Simulation summary

- ZrTe3 (P21/m, no. 11): HSEsol average DOS within approximately ±0.4 eV of the Fermi level 0.217 states/eV per atom
- In3P2As (Cc): MACE-MPA-0 (machine-learned potential) (remark: without LO-TO splitting) ω_max(Γ) 313 1/cm
- PdAuCu2Sn2 (Imma, no. 74): LAK (remark: doubtful) average DOS within approximately ±0.4 eV of the Fermi level 0.328 states/eV per atom
- Pt2Al3 (P-3m1), Ta substituting for Al (6-fold site), 1 in 18: MACE-MPA-0 (machine-learned potential) substitution energy E_sub 2.01 eV
- L12 Pt3In (Pm-3m, no. 221), nickel-on-platinum substitution, sublattice concentration 1/24: r²SCAN average DOS within approximately ±0.4 eV of the Fermi level 0.704 states/eV per atom
- NiCuAl3 (P3m1), Fe substituting for Ni, 16.7% Fe: r²SCAN lattice constant a 4.062 Å, lattice constant c 4.891 Å, ⟨d⟩ from the doped site to its 11 NNs 2.525 Å, relative change in volume per atom 0.071 %
- ZrPdSi (Pnma), Ta substituting for Zr, 1 in 8: r²SCAN+D3(BJ)-ATM substitution energy E_sub 1.32 eV
- ordered Ge0.75Sn0.25Pb (Cm, no. 8): r²SCAN volume per atom 33.4 Å³ per atom
- (10-10)-oriented Hf2IrAl3 surface (P63/mmc, no. 194), 13.5 Å thick layer: r²SCAN surface energy per unit area 1.80 J/m2
- NbO (Pm-3m, no. 221), indium-on-niobium substitution, sublattice concentration 1/12: HSE average DOS within approximately ±0.4 eV of the Fermi level 0.226 states/eV per atom
- Mg2CdN2 (I4/mmm): r²SCAN+rVV10 average DOS within approximately ±0.2 eV of the Fermi level 0.158 states/eV per atom
- CuBiO2 (P-1, no. 2), nickel-on-copper substitution (site 2 of 2), sublattice concentration 1/6: HSE (remark: doubtful: it includes the strain energy of another functional's geometry) substitution energy E_sub -0.21 eV
- BaI2O6 (C2/c), N substituting for O (site 3 of 3), 1 in 24: r²SCAN+D4 calculated gap between the highest occupied and lowest unoccupied levels 1.474 eV
- (100)-oriented NdCuGa3 surface (I4mm, no. 107), 4.2 Å thick layer: SevenNet-0 (machine-learned potential) surface energy per unit area 0.97 J/m2
- NaGaAs (C2/m, no. 12), neutral gallium-site vacancy, vs. pure elements, 36 atoms/cell: SevenNet-0 (machine-learned potential) defect formation enthalpy ΔHf 1.28 eV
- LaFeCoB2 (I-4m2, no. 119): GGA-PBEsol (remark: doubtful: the average over energy may be far from the value at the Fermi level itself, and can even change the other way) average DOS within approximately ±0.4 eV of the Fermi level 0.623 states/eV per atom